Simulation summary

Q: What does HSE12s give for the (100) surface of PtAl3 (Pnma) (3.4 Å film)?
A: The electronic density of states near the Fermi level (within about 0.2 eV) is 0.391 states/eV per atom.

Q: What does LDA give for the C4 Si1 Ti1 W2 (11$\bar{2}$0) surface (P3m1) (6.4 Å thin film) (remark: doubtful: the cells may differ in a second way, such as a distortion that only some of them made, so their differences needn't come from the stated change)?
A: The electronic density of states near the Fermi level (within about 0.2 eV) is 0.315 states/eV per atom.

Q: What does vdW-DF3-opt2 give for the (10-11) surface of In2Au2Sn (P-3m1) (10.1 Å film)?
A: The electronic density of states near the Fermi level (within about 0.2 eV) is 0.454 states/eV per atom.

Task: estimate the r²SCAN result for the (101) surface of Mn2Co4Ga2C (I4/mmm) (16.8 Å film).
Answer: electronic density of states near the Fermi level (within about 0.2 eV) 0.236 states/eV per atom, DOS spin polarization near E$_F$ 53.95 % and largest local spin magnetic moment μ$_{spin}$ 3.469 μ_B

Q: What does HSE give for Ga4 Mn3 (R$\bar{3}$m)?
A: The electronic density of states near the Fermi level (within about 0.2 eV) is 0.251 states/eV per atom, the DOS spin polarization near E$_F$ is -1.19 % and the largest local spin magnetic moment μ$_{spin}$ is 3.819 μ_B.

Q: What does GGA-PBEsol give for the Ni1 Ti2 W1 (110) surface (P4/mmm) (4.4 Å thin film) (remark: doubtful)?
A: The electronic density of states near the Fermi level (within about 0.2 eV) is 1.233 states/eV per atom.

Task: estimate the r2SCAN+D3(BJ)-ATM result for the Ag3 In3 Zn1 (0001) surface (P6$_3$/mmc) (6.7 Å thin film).
Answer: electronic density of states near the Fermi level (within about 0.2 eV) 0.541 states/eV per atom

Task: estimate the r²SCAN result for a slab cut parallel to the (110) plane of Ga1 Ni2 Zr1 (approximately 8 Å thick).
Answer: electronic density of states near the Fermi level (within about 0.2 eV) 0.551 states/eV per atom

Task: estimate the HSE result for the (10-11) surface of hcp Ag (P63/mmc) (10.9 Å film).
Answer: electronic density of states near the Fermi level (within about 0.2 eV) 0.230 states/eV per atom

Q: What does vdW-DF3-opt1 give for a (001) film of Ta10Nb (about 7 Å thick ({510} on the underlying cubic axes), with Ti for the outermost Ta)?
A: The electronic density of states near the Fermi level (within about 0.2 eV) is 1.301 states/eV per atom.

Task: estimate the BEEF-vdW result for Ta4Mo3 (R3m).
Answer: electronic density of states near the Fermi level (within about 0.2 eV) 0.834 states/eV per atom

Task: estimate the r2SCAN+SOC result for the Sn2 Sr1 Zn1 (010) surface (P2$_1$/m) (6.8 Å thin film).
Answer: electronic density of states near the Fermi level (within about 0.2 eV) 0.553 states/eV per atom

Q: What does BLYP give for the Hf1 N4 Ti2 Zr1 (11$\bar{2}$0) surface (R$\bar{3}$m) (6.2 Å thin film)?
A: The electronic density of states near the Fermi level (within about 0.2 eV) is 0.564 states/eV per atom.

Q: What does GGA-PBEsol give for Al2 La1 Pt1 Rh1 (P4/nmm)?
A: The electronic density of states near the Fermi level (within about 0.2 eV) is 0.574 states/eV per atom.

Task: estimate the HSE result for the Pt8 Ta1 (110) surface (I4/mmm) (5.9 Å thin film).
Answer: electronic density of states near the Fermi level (within about 0.2 eV) 0.580 states/eV per atom

Q: What does r²SCAN give for the Co2 Ni3 Pt1 (0001) surface (R$\bar{3}$m) (6.2 Å thin film)?
A: The electronic density of states near the Fermi level (within about 0.2 eV) is 0.885 states/eV per atom and the largest local spin magnetic moment μ$_{spin}$ is 2.059 μ_B.

Task: estimate the LDA result for the Pt2 Ti1 Zn2 (001) surface (C2/m) (13.3 Å thin film).
Answer: electronic density of states near the Fermi level (within about 0.2 eV) 0.414 states/eV per atom

Task: estimate the r²SCAN result for N4 Nb2 Ta1 Ti1 (P4mm).
Answer: electronic density of states near the Fermi level (within about 0.2 eV) 0.425 states/eV per atom

Q: What does HSE give for the Au2 Rh1 Sc1 (100) surface (I4/mmm) (5.8 Å thin film) (remark: doubtful)?
A: The electronic density of states near the Fermi level (within about 0.2 eV) is 0.547 states/eV per atom.

Task: estimate the HSE result for a two-dimensional (2D) nanosheet of F2 O1 Re1 (C2/m) (1L) (remark: doubtful: the k-mesh, or the interpolation on it, may be too coarse).
Answer: electronic density of states near the Fermi level (within about 0.2 eV) 0.152 states/eV per atom

Q: What does GGA-PBEsol give for the Co1 In1 Ti2 (100) surface (C2/m) (6.2 Å thin film)?
A: The electronic density of states near the Fermi level (within about 0.2 eV) is 0.896 states/eV per atom.

Q: What does MS1 give for the (11-20) surface of LaRhP (P63/mmc) (4.1 Å film)?
A: The electronic density of states near the Fermi level (within about 0.2 eV) is 1.264 states/eV per atom.

Q: What does r2SCAN+SOC give for the Ga2 Ge4 La3 (010) surface (C2/m) (8.5 Å thin film)?
A: The electronic density of states near the Fermi level (within about 0.2 eV) is 0.407 states/eV per atom.

Q: What does HISS give for C2 Ge1 Nb4 Si1 (P$\bar{6}$m2)?
A: The electronic density of states near the Fermi level (within about 0.2 eV) is 0.280 states/eV per atom.